## Ni2Nb3 (P63/mmc, hexagonal), shear strain of +2.25% between the [11-20] and [0001] directions
r²SCAN+rVV10 results
calculated bandgap: 0.0 eV

## C8H5NiS5 (P21, monoclinic), P = 3 GPa
r²SCAN+D3(BJ) results
calculated bandgap: 0.2 eV

## HgGeH6 (Fm-3m, cubic)
MN12-SX results
calculated bandgap: 0.0 eV

## C6H8S4 (P1, triclinic), P = 4 GPa
rVV10 results
calculated bandgap: 1.8 eV

## Zr2TiSn2Se10 (P3m1)
optB86b-vdW results
remark: doubtful: the gap is so narrow that the bands may be crossed or inverted
calculated bandgap: 0.1 eV

## ordered MgGeSb1.5P0.5 (C2, monoclinic)
r2SCAN meta-GGA results
calculated bandgap: 0.9 eV

## SnC2O4 (C2/c, monoclinic), -1.5% (001) biaxial strain
vdW-DF-cx results
calculated bandgap: 2.4 eV

## TiHf2NbO8 (Cm)
revTPSS results
calculated bandgap: 0.0 eV

## CH4N2Se (Pmc21, orthorhombic)
HISS results
calculated bandgap: 4.5 eV

## V2Y2O7 (Fd-3m, cubic), P = 3 GPa
PBEsol+DMFT results
calculated bandgap: 0.5 eV

## Fe3B (I-42m, tetragonal), -2.4% (100) biaxial strain
HISS results
calculated bandgap: 0.0 eV

## AlNi7Ge2 (I4/mmm, tetragonal), +0.75% (001) biaxial strain
DFT (PBEsol) results
calculated bandgap: 0.0 eV

## Ge2H6O2S (Cmcm, orthorhombic)
LAK results
calculated bandgap: 3.4 eV

## V2NiSe6 (C2/m, monoclinic), in the NiNb2Se6 lattice
HISS results
calculated bandgap: 0.0 eV

## KPH (P1, triclinic), -3% [100] uniaxial strain
GW (G₀W₀@r²SCAN) results
calculated bandgap: 3.5 eV

## InFeLu2 (P4/mmm, tetragonal), in the Sc2FeIn lattice
OFR2 results
calculated bandgap: 0.0 eV